- Hf4Co3Ir (space group R-3m, no. 166): r²SCAN elastic tensor component C11 283 GPa, elastic tensor component C12 113 GPa, elastic tensor component C13 112 GPa, elastic tensor component C33 280 GPa, elastic tensor component C44 85.5 GPa, elastic tensor component C14 0.5 GPa
- Hf8MnCo2 (space group C2/m, no. 12): r²SCAN number of electrons in occupied 5d states per Hf atom 3.1, band center ε_5d − E_F of occupied Hf states -1.96 eV, number of electrons in occupied 3d states per Mn atom 6.0, band center ε_3d − E_F of occupied Mn states -1.29 eV, number of electrons in occupied 3d states per Co atom 7.9, band center ε_3d − E_F of occupied Co states -1.89 eV
- RuBe2 (space group P63/mmc): r²SCAN ⟨q_Bader⟩(Ru) -1.57 e, ⟨q_Bader⟩(Be) 1.46 e
- RbAg2NbCl8 (space group P-1, no. 2): r2SCAN+rVV10 m_e* (5° from a*) 0.81 m_0, electron m* at 17° relative to the c axis 1.7 m_0, m_e* at 19° from the (010) plane normal 5.8 m_0
- LiSrAcS3 (space group P21/m, no. 11): r2SCAN+rVV10 ΔH_f -2.19 eV per atom
- Pu3F8 (space group Pm-3m): r2SCAN+U total magnetic moment per atom 1.45 μB/atom
- MnFeIrSi (space group F-43m, no. 216): r²SCAN unscreened Drude plasma energy 3.40 eV, lowest plasmon excitation energy 20.28 eV, solar-weighted absorptance of an optically thick sample 47 %, visible light transmittance of a 10 nm film 24 %, interband ε_2 averaged over 800–2500 nm 33
- PbZn4SiTeO10 (space group Pnma, no. 62): r²SCAN elastic tensor component C44 47.7 GPa, elastic tensor component C55 51.4 GPa, elastic tensor component C66 51.4 GPa
- SrPu4O12 (space group C2/m): r2SCAN+U number of electrons in occupied 6d states per Pu atom 1.4, occupied Pu 6d band centre relative to the VBM -3.83 eV, number of electrons in occupied 5f states per Pu atom 4.8, occupied Pu 5f band centre relative to the VBM -2.10 eV, number of electrons in occupied 2p states per O atom 4.5, occupied O 2p band centre relative to the VBM -3.02 eV
- Zr6FePd2 (space group P-62m): r²SCAN interband imaginary permittivity ε″ at 3 eV 15, interband imaginary permittivity ε″ at 5 eV 9.4
- D019 YMg3: r²SCAN g(E_F) 0.77 per eV per atom
- Sc4AsTe2S (space group P2/m, no. 10): r²SCAN shortest Sc–S distance 2.63 Å, shortest Sc–As distance 2.67 Å, shortest Sc–Te distance 2.97 Å
- Rh4Pd2In2C (space group P4/mmm, no. 123): r²SCAN (remark: metallic, and in good metals electrons carry most of the heat) K/μ 2.75, longitudinal wave velocity 5.12 km/s, v_t 2.54 km/s, Debye-averaged speed of sound 2.85 km/s, T_D 347 K, minimum lattice thermal conductivity κ_min 0.95 W/m-K
- B2H6 (diborane) (space group P21/c, no. 14): r2SCAN+rVV10 m*_h (17° off [10−1]) 3.3 m_0, m*_h (5° off [101]) 5.6 m_0, m*_h,b 5.7 m_0
- Li2SnF6 (lithium hexafluorostannate) (space group P42/mnm, no. 136): r²SCAN m_n* parallel to the (001) plane 0.82 m_0, electron effective mass m_e* along the c direction 0.79 m_0
- K2NaRuCl6 (space group C2/m, no. 12): HSE calculated energy gap 1.90 eV
- Ba2Au15Sn2 (space group R-3m, no. 166): r²SCAN number of electrons in occupied 5p states per Ba atom 6.0, band center ε_5p − E_F of occupied Ba states -13.69 eV, number of electrons in occupied 5d states per Au atom 9.8, band center ε_5d − E_F of occupied Au states -4.43 eV, number of electrons in occupied 5s states per Sn atom 1.7, band center ε_5s − E_F of occupied Sn states -7.08 eV
- C6H12N2O4 (space group P21): r2SCAN+rVV10 shifted to the HSE06 gap energy at which direct absorption first reaches 1 per micrometre 6.22 eV, calculated blueshift of the absorption onset from the bandgap 0.00 eV, energy at which direct absorption first reaches 10 per micrometre 6.28 eV, coefficient of direct absorption for 589 nm light 0.00 per μm, η_max of an ideal 0.5 μm thick solar cell (direct transitions only) 0.0 %
- Ca5Zn2Sb (space group I4/mcm): r²SCAN ⟨q_Bader⟩(Ca) 1.25 e, ⟨q_Bader⟩(Zn) -1.90 e, ⟨q_Bader⟩(Sb) -2.45 e
- SrWF5 (space group C2/c, no. 15): r2SCAN+U V_zz(Sr) -4.53 ×10²¹ V/m², electric field gradient asymmetry η at the strontium nucleus 0.74, magnitude of the Sr quadrupole coupling constant 33.4 MHz, Sr NQR frequency ν_NQR (highest line) 5.31 MHz, V_zz(W) -22.7 ×10²¹ V/m², electric field gradient asymmetry η at the tungsten nucleus 0.99
- C8H5Mn2NO8 (space group P-1, no. 2): r2SCAN+rVV10 number of electrons in occupied 2p states per C atom 2.0, occupied C 2p band centre relative to the VBM -7.09 eV, number of electrons in occupied 2p states per O atom 4.8, occupied O 2p band centre relative to the VBM -5.56 eV
- Li2SrMgCl6 (space group R3, no. 146): r2SCAN shifted to the HSE06 gap energy at which direct absorption first reaches 1 per micrometre 6.95 eV, calculated blueshift of the absorption onset from the bandgap 0.06 eV, energy at which direct absorption first reaches 10 per micrometre 7.55 eV, coefficient of direct absorption for 589 nm light 0.00 per μm, η_max of an ideal 0.5 μm thick solar cell (direct transitions only) 0.0 %
- La4SnSb2 (space group I-42d, no. 122): r2SCAN+rVV10 shortest La–Sb distance 3.22 Å, shortest La–Sn distance 3.23 Å
- LaIn6Sn (space group Cmmm, no. 65): r²SCAN La 5d contribution to N(E_F) in states per eV per La atom 0.67, La 4f contribution to N(E_F) in states per eV per La atom 0.16, In 5s contribution to N(E_F) in states per eV per In atom 0.10, In 5p contribution to N(E_F) in states per eV per In atom 0.34, Sn 5s contribution to N(E_F) in states per eV per Sn atom 0.083, Sn 5p contribution to N(E_F) in states per eV per Sn atom 0.40
- Sc4Ru3Pd (space group P4/mmm, no. 123): r²SCAN (remark: metallic, and in good metals electrons carry most of the heat) K/μ 2.42, longitudinal wave velocity 5.51 km/s, v_t 2.84 km/s, Debye-averaged speed of sound 3.18 km/s, T_D 372 K, minimum lattice thermal conductivity κ_min 0.96 W/m-K
- Sc3IrGa5 (space group P-62m, no. 189): r²SCAN V_zz(Sc) 1.72 ×10²¹ V/m², electric field gradient asymmetry η at the scandium nucleus 0.36, magnitude of the Sc quadrupole coupling constant 9.15 MHz, Sc NQR frequency ν_NQR (highest line) 1.93 MHz
- FeCuZn (space group I4mm, no. 107): r²SCAN g(E_F) 0.44 per eV per atom
- Lu2CH2 (space group P-3m1, no. 164): r²SCAN cell volume per atom 12.5 Å³ per atom
- ZrV6Sn4 (space group R-3m): r²SCAN ⟨q_Bader⟩(Zr) 1.39 e, ⟨q_Bader⟩(V) 0.52 e, ⟨q_Bader⟩(Sn) -1.13 e
- Sr2Fe2(PO4)3F2 (space group P-1, no. 2): r2SCAN+U bulk modulus B_0 70 GPa
- FrNaPbF6 (space group P312, no. 149): r²SCAN electron effective mass m* 1.20 m_0
- RbLa2Br6 (space group C2/m, no. 12): r2SCAN+rVV10 total magnetic moment per atom 0.00 μB/atom